{"compound": "Ga2O3 with an amorphous structure", "system": "H atom (of a hydroxyl; nearest O at 1.015 and 1.60 Å; its O has Ga at 1.88 Å (which has 4 O), Ga at 1.88 Å (5 O)) at interstitial H (charge -1; as a hydroxyl; nearest metals Ga at 2.4 Å, Ga at 2.4 Å, Ga at 2.5 Å, Ga at 3.0 Å and Ga at 3.2 Å)", "method": "r²SCAN", "remark": "such values missed their lab check, which had only other elements; a learned potential made the glass; metals trap two of the electrons", "²H quadrupolar coupling constant (C_Q) [MHz]": 0.160, "η (EFG)": 0.17}
{"compound": "breakup of surface-bound SiH2Br2 into an adsorbed SiHBr2 fragment and one hydrogen adatom on the scandium/silicon-terminated (010) face of ScSi (c the shortest axis, b the longest)", "method": "harmonic transition-state theory on rev-vdW-DF2", "remark": "this method missed its lab check on barriers; it probably has a faster way to split; further bonds break past the saddle", "log₁₀ of the surface reaction probability per collision from the gas phase at 300 °C": 0.0}
{"compound": "Sr-doped polar orthorhombic (Pca2_1) ZrO2 with Sr on 3.12% of cation sites, compensating vacancies on 1.56% and uncompensated vacancies on 3.12% of the O sites", "system": "stress-free, one quasi-random Zr31SrO61 cell, uniform polarization reversal with the polar and spacer layers swapping roles", "method": "PBEsol", "remark": "not checked against measurements", "switching barrier E_b [meV per formula unit]": 39.8, "ΔE between final and initial polarization states, E_final − E_initial, with dopants kept on their original sites [meV per formula unit]": 29.0, "½ΔP on switching, c-axis component [μC/cm²]": 47.3}
{"compound": "m-HfO2(-111) surface with mixed hydroxylation, 2.3 bridging and 2.3 terminal OH per nm²", "system": "reaction O-H* + FeCp2 → O-Fe(C5H5)* + CpH (first ligand exchange), 1.31 nm² cell", "method": "rev-vdW-DF2//r2SCAN+rVV10", "remark": "r2SCAN+rVV10 missed its lab check on barriers; a spin crossing wasn't calculated; its electronic state is in doubt; the path was followed in a higher electronic state", "activation energy from the adsorbed state [eV]": 2.43, "relative energy of the transition state (zero = separated reactants) [eV]": 1.76, "ΔE‡_rev (adsorbed products) [eV]": 0.52, "overall barrier height, largest energy difference between any state and a later, higher one, counting desorption [eV]": 2.43}
{"compound": "SiO2 on the polar faces of Al0.25Ga0.75N", "system": "O atom (bonded to 1 Si at 1.60 Å and 1 Ga at 1.81 Å with an angle of 120°; 3.1 Å from the defect's centre; 0.9 Å into the amorphous SiO2 from the interface at the metal face (0001) of Al0.25Ga0.75N) at a Ga dangling bond (backed by three N) (charge 0; spin moment 1 μB; 0.5 Å into the Al0.25Ga0.75N from the interface at the metal face (0001) of Al0.25Ga0.75N) in a stack", "method": "PBEsol ΔSCF on HSE06 geometries", "remark": "atoms' shifts narrowly missed their lab check; one small model of the interface", "O 1s core-level shift in the initial-state approximation, with respect to the same atom in the absence of the defect [eV]": 0.13, "contribution of final-state screening to the oxygen 1s XPS shift compared with the same atom without the defect [eV]": -0.12}
{"compound": "O vacancy plus added NH near the interface between amorphous HfO2 and the amorphous InGa3Zn2O8 beneath it", "system": "0.7 Å into the amorphous InGa3Zn2O8 from interface 1", "method": "HSE06", "remark": "one site in one model; one charge is only metastable; the glass itself may hold the carrier; the passivant doesn't stay bonded at the defect; includes a wider rearrangement of the stack; this method missed its lab check", "E_t − E_v (+5/+4), a-InGa3Zn2O8 [eV]": 3.15}
{"compound": "aqueous-phase Si-H oxidation of SiH3-H by H2O2 with NH3", "system": "3 further explicit waters, etchant at 1 mol/L, its parts already together, multistep oxidation", "method": "r2SCAN-D4/SMD//B3LYP-D4", "remark": "this method missed its lab check; the change with temperature is unreliable", "log10 of the Eyring rate constant per bond (s⁻¹) at 80 °C and 1 M preassociated etchant": 2.0}
{"compound": "TiSi", "space_group": "Pnma", "system": "antisite disorder, long-range order parameter 0.75, where 1 is ordered and 0 random, begun with parallel moments", "method": "LDA on PBEsol geometries", "remark": "the lattice partly rebuilt itself on relaxing; a cell changed shape, which a film might not allow; relaxed without spin", "Fermi-level DOS per atom [states/(eV atom)]": 0.63, "total energy per atom referenced to the perfect lattice [eV/atom]": 0.289}